rev-vdW-DF2 run on PHF2 (P212121), -2.25% biaxial strain in the (001) plane, other dimensions held (remark: doubtful) finished: hole mass (harmonic mean over directions) = 1.356 m_e
DFT (PBE) run on h-BN, uniaxially strained by -1% along [11-20] (remark: doubtful) finished: hole mass (harmonic mean over directions) = 0.944 m_e
PBE+D4 run on K2NaGaP2 (Ibam), -1.5% uniaxial strain along [010] (remark: doubtful) finished: hole mass (harmonic mean over directions) = 0.524 m_e
DFT (r2SCAN) run on InGaAlP3 (Cm), -0.8% biaxial strain parallel to (100) finished: hole mass (harmonic mean over directions) = 0.294 m_e, energy relative to the unstrained cell = 1.574 meV/atom, mean in-plane stress, positive in tension = -1.393 GPa
r²SCAN+D3(BJ) run on In3Ga5Se6S2 (P3m1), under biaxial strain of +2% in the (0001) plane, other dimensions fixed finished: hole mass (harmonic mean over directions) = 0.329 m_e, energy relative to the unstrained cell = 6.869 meV/atom, mean in-plane stress, positive in tension = 2.158 GPa
GFN1-xTB (tight binding) run on ordered Si2.5Ge0.5N4 (Cc) finished: hole mass (harmonic mean over directions) = 2.429 m_e
revPBE run on YNbO4 (P-4m2) (remark: doubtful) finished: hole mass (harmonic mean over directions) = 1.390 m_e
DFT (LDA) run on ordered WS1.5Te0.5 (Imm2) (remark: doubtful) finished: hole mass (harmonic mean over directions) = 1.057 m_e
DFT (PBE) run on InSbNAs (R3m) (remark: doubtful: the gap is so narrow that the bands may be inverted) finished: hole mass (harmonic mean over directions) = 0.229 m_e
DFT (PBEsol) run on In2Al3P2As3 (R3m), -1% biaxial strain parallel to (11-20) finished: hole mass (harmonic mean over directions) = 0.226 m_e, energy relative to the unstrained cell = 2.098 meV/atom, mean in-plane stress, positive in tension = -1.397 GPa
DFT (PBEsol) run on alpha-quartz SiO2 (P3221), -2.4% biaxial strain parallel to (0001) (remark: doubtful) finished: hole mass (harmonic mean over directions) = 3.414 m_e
DFT (LDA) run on MnZn3SeTe3 (Amm2) finished: hole mass (harmonic mean over directions) = 0.194 m_e, largest spin moment on one atom = 4.130 μB
TASK run on In2Ga2AlN5 (C2221) finished: hole mass (harmonic mean over directions) = 0.393 m_e
MS2 run on NaLaHfSnO6 (I-4), -0.8% uniaxial strain along [110] (remark: doubtful) finished: hole mass (harmonic mean over directions) = 1.789 m_e
DFT (r2SCAN) run on Cd2MgWO6 (I4/m), on the lattice of Sr2MgWO6 (remark: doubtful) finished: hole mass (harmonic mean over directions) = 2.566 m_e
SCAN run on zinc-blende InP (F-43m), -2% biaxial strain in the (001) plane finished: hole mass (harmonic mean over directions) = 0.140 m_e; vs expt.: unstrained InP (F-43m): hole mass 0.64 m_e (weighted average)
DFT (LDA) run on BaCaHf2O6 (Amm2) (remark: doubtful) finished: hole mass (harmonic mean over directions) = 1.745 m_e
GLLB-SC run on ordered Sn0.5Ge0.5Se, free-standing 2D crystal, isotropic in-plane strain of +2.4% finished: hole mass (harmonic mean over directions) = 0.430 m_e
DFT (PBE) run on NaCuCl2 (P3m1) (remark: doubtful) finished: hole mass (harmonic mean over directions) = 1.394 m_e
RPBE run on cubic perovskite PbTiO3 finished: hole mass (harmonic mean over directions) = 0.410 m_e
DFT (r2SCAN) run on ScInO3 (R-3c) finished: hole mass (harmonic mean over directions) = 0.831 m_e
DFT (LDA) run on CsKMgSe2 (P-4m2), external pressure of 4.5 GPa (remark: doubtful) finished: hole mass (harmonic mean over directions) = 1.056 m_e
PBE+D3(BJ) run on WMoS2Se2 (P3m1), -1.2% biaxial strain parallel to (0001) (remark: doubtful: the gap is so narrow that the bands may be inverted) finished: hole mass (harmonic mean over directions) = 0.788 m_e
DFT (r2SCAN) run on KLiTaNbO6 (R3) (remark: doubtful) finished: hole mass (harmonic mean over directions) = 1.960 m_e